Calculated properties

When a free-standing (101) slab of polar orthorhombic (Pca21) HfO2 with 8 cation layers (polarization along c, NH substituted for O on both surfaces, 3 per surface per 36 Å² cell) is calculated with r²SCAN+rVV10 (remark: not checked against measurements; it may have no barrier to the lower form; only metastable), the interlayer spacing between cation layers 1 and 2 (numbered from the positively polarized surface) is 1.511 angstrom, the interlayer spacing between cation layers 2 and 3 (numbered from the positively polarized surface) is 1.895 angstrom, the interlayer spacing between cation layers 3 and 4 (numbered from the positively polarized surface) is 1.907 angstrom, the interlayer spacing between cation layers 4 and 5 (numbered from the positively polarized surface) is 1.842 angstrom, the interlayer spacing between cation layers 5 and 6 (numbered from the positively polarized surface) is 1.852 angstrom and the interlayer spacing between cation layers 6 and 7 (numbered from the positively polarized surface) is 1.933 angstrom.

We ran r²SCAN+rVV10 on a freestanding Hf0.5Zr0.5O2 membrane with (112) faces and 8 cation layers, derived from the tetragonal P42/nmc polymorph (indexing cell: 3.6 × 3.6 × 5.2 Å, cation order: alternating Hf/Zr planes, HF coverage: 3 per 37 Å² cell on each face) (remark: not checked against measurements; it may have no barrier to the lower form; only metastable) and found that its cation interlayer distance d_1,2, counted from the surface and averaged over the two sides of the slab is 1.714 angstrom, its cation interlayer distance d_2,3, counted from the surface and averaged over the two sides of the slab is 1.913 angstrom, its cation interlayer distance d_3,4, counted from the surface and averaged over the two sides of the slab is 1.801 angstrom and its cation interlayer distance d_4,5, counted from the surface and averaged over the two sides of the slab is 1.837 angstrom.

When a freestanding (111)-oriented monoclinic ZrO2 (P21/c) thin film with a thickness of 5 cation layers (after adsorption of 5 H2O per 49 Å² on each of the two surfaces) is calculated with r²SCAN+rVV10 (remark: not checked against measurements), the cation interlayer distance d_1,2, counted from the surface and averaged over the two sides of the slab is 2.842 angstrom and the cation interlayer distance d_2,3, counted from the surface and averaged over the two sides of the slab is 2.846 angstrom.